Simulation summary

crystal & space group & case & theory & remark & result \\
\hline
clean (010) face of orthorhombic NiSi (Pnma, shortest axis b) & - & O atom (bonded to C, and to Si of the surface) of intact adsorbed Cr(CO)6, surface coverage 0.89 nm⁻² & r2SCAN ΔSCF on r2SCAN+rVV10 geometries & not checked against measurements; the thin slab distorts; the surface is metastable, as it has a lower form; at best metastable, as a reacted form is lower & O 1s BE shift (after adding the work function of the surface without adsorbates, reference: O attached to C in Cr(CO)$_6$ vapor) -3.88 eV; O 1s BE shift, initial-state part (adsorbate-free surface WF added, reference: O bonded to C in gas-phase Cr(CO)$_6$) -1.36 eV; electronic relaxation part of the work-function-corrected oxygen 1s XPS shift vs. O attached to C in Cr(CO)$_6$ vapour (Φ of the adsorbate-free surface added) -2.52 eV \\
sinoite (Si$_2$N$_2$O) & - & C-for-N substitution, total magnetic moment 1 μB for q = 0 and 0 μB for q = -1 & r²SCAN & such energies were too low in their lab check & vertical emission energy for radiative capture of an electron by the defect in charge state 0 2.62 eV; vertical photoionization energy for electron emission from charge state -1 4.48 eV; vertical luminescence energy for valence-band hole capture, initial defect charge -1 1.15 eV; vertical optical transition energy for hole ionization at q = 0 3.01 eV \\
non-crystalline In–Ga–Zn oxide with [In]:[Ga]:[Zn] = 2:3:1 & - & O atom (bonded to 1 Ga and 2 Zn at 1.77 to 1.88 Å), quenched sample no. 7, free of defects & r²SCAN & such values missed their lab check; a learned potential made the glass & ¹⁷O quadrupole coupling C_Q (eQV_zz/h) 4.21 MHz; η (EFG) 0.70 \\
Ni2Si & Pnma & interstitial Ar, most stable site, Ar takes a site of Si and pushes that atom out, Ar next to 9 Ni and 1 Si, host Si/Ni displaced off the lattice sites & r²SCAN & - & Ar LVM energy (lowest of 3 modes, fixed host) 22 meV; Ar vibrational energy ħω (middle of three modes, frozen host lattice) 24 meV; highest Ar vibrational frequency ħω in the rigid-lattice approximation 33 meV \\
amorphous GaZnO_x (Ga/Zn = 5/1) & - & Ga atom (bonded to 4 O; 3.75 Å from the defect) at an O vacancy holding two H (charge +2; as one H on metal and a hydroxyl; the missing O was bonded to 3 Ga; nearest metals Ga at 1.8 Å, Ga at 1.8 Å, Ga at 2.5 Å, Ga at 3.3 Å and Ga at 3.4 Å) & LAK on r2SCAN geometries & such values missed their lab check; a learned potential made the glass & ⁷¹Ga quadrupolar coupling constant C_Q 13.1 MHz \\
one tin atom adsorbed on a 1T-phase SnS$_2$ monolayer & - & - & transition-state theory on rev-vdW-DF2 with r2SCAN+rVV10's prefactor & the same calculation in r2SCAN+rVV10 missed its lab check on barriers & hopping rate per path in the easiest direction at 25 °C 1.1e+07 s⁻¹; hopping rate per path in the easiest direction at 100 °C 1.3e+08 s⁻¹; hopping rate per path in the easiest direction at 250 °C 2.3e+09 s⁻¹; hopping rate per path in the easiest direction at 400 °C 1.2e+10 s⁻¹ \\
Me-amd* + SiCl* formation from SiClN(C(CH$_3$)(NCH$_3$))(CH$_3$)* on (110)-oriented, Co/Si-terminated CoSi$_2$ & - & Me-amd: N,N'-dimethylacetamidinate & harmonic transition-state theory on optB88-vdW//rev-vdW-DF2 & the same calculation in rev-vdW-DF2 missed its lab check on barriers & log₁₀ of the forward rate constant k$_f$ (s⁻¹) at 200 °C 7.8; log₁₀ of the forward rate constant k$_f$ (s⁻¹) at 300 °C 8.7; log₁₀ of the forward rate constant k$_f$ (s⁻¹) at 400 °C 9.4; log10(k$_{rev}$/s⁻¹) at 300 °C, per site at unit coverages 4.5 \\
amorphous InGaZnO4 with 6.9 OH per nm² & - & surface Zn atom (bonded to 3 O, and to C of the adsorbate; 0.7 Å below the adsorbate-free surface's top heavy atom) beside intact adsorbed Pt(MeCp)Me3, coverage 0.86 per nm² & r2SCAN on r2SCAN+rVV10 geometries & one small patch, and a learned potential made the glass; the surface is metastable, as it has a lower form; partly dissociated, with a bond stretched by over 18%; a bond of the surface opens & Bader charge on Zn in the ground state 1.23 e; Bader atomic charge q(Zn) in the core-hole final state, hole charge counted 1.73 e \\
the reaction SiH2I2* → SiHI2* + H* on Si-terminated PtSi(011) (axes b < a < c) precovered with 6.3 I per nm² & - & 1.58 nm² cell & r2SCAN+rVV10//rev-vdW-DF2 & not checked against measurements; the surface itself rearranges & reaction energy at infinite separation of the adsorbed species 0.74 eV \\
N2H4 adsorbed on Mo(321) precovered with 1.2 C6H6 per nm² & - & 1.67 nm² cell & rev-vdW-DF2 & this method missed its lab check on clean surfaces & chemisorption or physisorption energy (negative if bound) -1.75 eV \\
ferroelectric Pca2_1 Hf$_{0.5}$Zr$_{0.5}$O$_2$(001) film sandwiched between Mo(110) electrodes under short-circuit conditions & - & 8 cation planes thick, ordered alloy, bcc Mo strained to fit the film, abrupt single-domain model, polarization counted from cubic fluorite, with Zn in place of all the outermost cations and 1 O removed for each outermost cation at its top interface, polarized toward the top interface, at the interface that the polarization points toward & r2SCAN+rVV10 & not checked against measurements; the film became distorted at an interface; the film reconstructed here & areal density of O(film)–Mo(electrode) contacts 5.0 per nm²; d$_{min}$(O_film–Mo_electrode) 2.05 Å; mean contact distance d(O_film–Mo_electrode) 2.11 Å; areal density of Zn(film)–Mo(electrode) contacts 21.5 per nm²; d$_{min}$(Zn_film–Mo_electrode) 2.55 Å; mean contact distance d(Zn_film–Mo_electrode) 2.80 Å \\
fluorinated monoclinic HfO$_2$(-111) surface at a F coverage of 18.3 nm⁻² & - & ligand transfer F* + CCl4 → Cl* + CFCl3, which hands Cl to a top Hf atom (originally bonded to 5 F and 3 O), cell area 1.31 nm² & ωB97M-V//r2SCAN+rVV10 & not checked against measurements; other bonds change too; the product has a lower form; the starting site has a lower form; the surface is metastable, as it has a lower form & reaction energy ΔE = E(separated products) − E(separated reactants) 1.01 eV; product desorption energy 0.66 eV \\
non-crystalline In–Ga–Zn oxide with [In]:[Ga]:[Zn] = 2:1:3 & - & Zn atom (bonded to 5 O; 3.17 Å from the defect) at two interstitial H from a split H2 (charge 0; as one H on metal and a hydroxyl; the metals nearest to either H are Zn at 1.7 Å, Zn at 1.8 Å, Zn at 2.2 Å, In at 2.6 Å and In at 2.8 Å) & r²SCAN & such values missed their lab check; a learned potential made the glass & C_Q(⁶⁷Zn) -21.0 MHz; η (EFG) 0.73 \\
P-substituted InAs (F-43m, 1.56% P occupancy on the As site, 2.8×10²⁰ cm⁻³) & - & neutral dopants in a periodic supercell, lattice constants fixed at the undoped r2SCAN+rVV10 values, without SOC & TASK on r2SCAN geometries & not checked against measurements & number of itinerant carriers in the host bands per dopant 0.00 \\
single H adatom on the Zn(0001) surface & - & - & RPBE & the same calculation in r2SCAN+rVV10 missed its lab check on barriers & E$_a$ for hopping along the fast-diffusion direction 0.139 eV \\
amorphous SiO$_2$ with 4.1 OH/nm² & - & band of the rock of CH3 bonded to C (mixed with the C-C stretch of CH2 bonded to C and Si; wag of CH2 bonded to C and Si; one mode per cell) at the reacting site after the step O-H* + Si(nPr)Cl3 → O-Si(nPr)Cl2* + HCl, simulation cell of 1.5 nm² & r2SCAN+rVV10 & such values missed their lab check in r2SCAN+rVV10; one small patch, and a learned potential made the glass; the product may have lower forms & harmonic frequency 1077 cm^-1 \\
periodic bulk crystal of LaF$_3$ & P-3c1 & etch reaction LaF3(s) + NH3(g) → LaF2(NH2)(g) + HF(g) & r2SCAN+rVV10 & - & energy of the overall reaction per atom removed 6.14 eV \\
diamond cubic Si & Fd-3m & Sn on Si's site next to interstitial Co, charge +1, spin 1, about C2v symmetry, nucleus: Co with 9 Si at 2.40 to 2.77 Å and 1 Sn at 2.85 Å, part of the defect and with the most spin & r2SCAN on HSE06 geometries & transition-metal guests' couplings missed their lab check; the orbital term is left out, and may be large; in a test radical the isotropic part was over 25% off the all-electron value & one-third of the trace of the ⁵⁹Co hyperfine tensor -85.9 MHz; anisotropic ⁵⁹Co hyperfine parameter b (A∥ = a + 2b) -2.31 MHz \\
hydroxyl-covered anatase TiO$_2$(001) with a terminal OH density of 4.7 × 10¹⁴ cm⁻² & - & F atom (bonded to Xe, and to Ti of the surface) of intact adsorbed XeF2, surface coverage 0.78 nm⁻² & r2SCAN ΔSCF on r2SCAN+rVV10 geometries & not checked against measurements; the real surface's full reconstruction is left out; at best metastable, as a reacted form is lower & initial-state term of ΔE$_B$(F 1s) relative to F attached to Xe in XeF$_2$ gas 1.05 eV \\
H interstitial in amorphous In-Ga-O (In:Ga = 1:5) & - & N = 180 atoms, sample 4 & DD-PBE0 + transition-state theory with r2SCAN prefactors & a learned potential made the glass; the activation energy is too high, to judge by measurements & log10 of the defect diffusion coefficient in cm²/s at 100 °C, with the Fermi level at the CBM and trapping at charge -1 -26.7; log10 of the defect diffusion coefficient in cm²/s at 200 °C, with the Fermi level at the CBM and trapping at charge -1 -21.3 \\
ligand-exchange pathway from ZrF$_4$ + SiH(CH$_3$)$_3$ to ZrHF$_3$ + SiF(CH$_3$)$_3$ in the gas phase & - & - & transition-state theory with Eckart tunneling on ωB97M-V//ωB97X-D3(BJ) & not checked against measurements & decadic logarithm of the fraction of reactive collisions in the infinite-pressure limit at 100 °C -16.1; decadic logarithm of the fraction of reactive collisions in the infinite-pressure limit at 200 °C -13.7; decadic logarithm of the fraction of reactive collisions in the infinite-pressure limit at 300 °C -12.2; decadic logarithm of the fraction of reactive collisions in the infinite-pressure limit at 400 °C -11.2 \\
orthorhombic MoN & Pnma, orthorhombic & Cd impurity, chemical-potential range limited by precipitation of the pure elements or by vacancies forming spontaneously, without other compounds as competing phases & optB86b-vdW on r2SCAN geometries & the same calculation in r2SCAN missed its lab check; the perfect host can distort, which makes this less sure; this route is in doubt & equilibrium activation energy for diffusion by the Mo vacancy mechanism, relative to its most stable site (Mo-rich limit) 3.68 eV; equilibrium activation energy Q for diffusion via Mo vacancies in the N-rich limit, measured from its lowest-energy site 2.61 eV \\
HfZrO4 & Pc & Mg on Hf's site next to a vacancy of O, an ordered alloy, in its lowest form at each charge & r²SCAN & not checked against measurements & defect relaxation volume for q = 0 0.4 Å^3; biaxial strain coefficient of the formation energy, (001) plane, tensile strain positive, charge state q = 0 57 meV/%; formation energy change per unit tensile strain under [100] uniaxial stress, defect charge 0 34 meV/% \\
the reaction Ti(CH3CH(CH3)O)3* → Ti(CH3CH(CH3)O)2* + CH3CH(CH3)O* on Si/Ti-terminated C54-TiSi2(131) (axes a < b < c) & - & - & optB88-vdW//rev-vdW-DF2 & this method puts whole depositions too far uphill & reaction energy at infinite separation of the adsorbed species 0.28 eV \\
freestanding (0001)-oriented film of wurtzite AlN (P63mc, 7 cation layers thick) & - & 2×2 slab, 3 OH⁻ on the positive face and 3 H⁺ on the negative face, 1 Ga on the Al sublattice per 33 Å² cell, in the outermost cation layer next to the H⁺-covered face & r2SCAN on r2SCAN+rVV10 geometries & not checked against measurements; sensitive to the arrangement of H & change in vacuum-level discontinuity on dopant incorporation (surface with positive polarization charge minus surface with negative polarization charge) -0.03 eV \\
non-crystalline In–Ga–Zn oxide with [In]:[Ga]:[Zn] = 3:2:1 & - & O atom (bonded to 2 In and 1 Ga; 3.12 Å from the defect) at an O vacancy holding one H (charge -1; as H on metal; the missing O was bonded to 2 In and 2 Ga; nearest metals Ga at 1.6 Å, Ga at 1.7 Å, In at 2.5 Å, In at 2.9 Å and In at 3.5 Å) & HSE06 on r2SCAN geometries & such values missed their lab check; a learned potential made the glass; metals trap two of the electrons, and in HSE06 such forms are almost never as stable as charge +1; includes a lasting rearrangement of the glass & ¹⁷O quadrupole coupling C_Q (eQV_zz/h) 5.35 MHz \\
initially bare GaAs(110), after adsorbing 3.0 F per nm² & - & 1.35 nm² cell & rev-vdW-DF2//r2SCAN+rVV10 & a rebuilt layer, which a real surface needn't reach; r2SCAN+rVV10 missed its lab check on level shifts & change in the vacuum level from the unmodified surface, with potentials aligned deep in the slab 0.91 eV \\
orthorhombic ZrSi$_2$ & Cmcm, orthorhombic & vacancy-mediated migration of Re, on Zr's site, paired with a Zr vacancy, axes c < a < b & RPBE on r2SCAN geometries & not checked against measurements & solute–vacancy binding energy (positive = attractive) 0.38 eV \\
pristine GaP(110) & - & recoil ejection of P from the surface, P atom 2.13 Å below the topmost atom, with 4 P-Ga bonds to the surface, recoil along the outward surface normal, 1.25 nm² cell, 0 K & RPBE on r2SCAN geometries & not checked against measurements & unrelaxed removal energy of neutral P (all atoms fixed) 6.21 eV \\
BAs (F-43m) with Ge on 3.12% of the As sites (1.1×10²¹ cm⁻³) & - & periodic array of neutral dopants, at the undoped r2SCAN lattice, no spin-orbit coupling & HSE06 on r2SCAN geometries & not checked against measurements & ε$_v$ − ε$_F$ for the undoped host with a jellium background at matched hole concentration 0.392 eV \\
gas-phase dissociation Cu(nacnac)(SMe2)⁺ → Cu(nacnac)⁺ + Me2S & - & nacnac: N,N'-dimethyl-2,4-pentanediiminato & ωB97M-V//ωB97X-D3(BJ) & not checked against measurements & fragmentation energy at 0 K 1.52 eV \\
a Si vacancy with added 2 H near the interface of nitrided SiO2 on 4H-SiC(11-20) & - & 2.2 Å into the 4H-SiC from interface 1 & r²SCAN & one site in one model; a metastable level in HSE06; the passivant doesn't stay bonded at the defect; the defect moves or rebonds away from this site; includes a wider rearrangement of the stack; its rebonding leaves an atom further out short of a bond; its depth differs with its charge; the same calculation in HSE06 missed its lab check & trap energy E$_T$ − E$_V$ for the +4/+3 transition, with E$_V$ of 4H-SiC 0.19 eV \\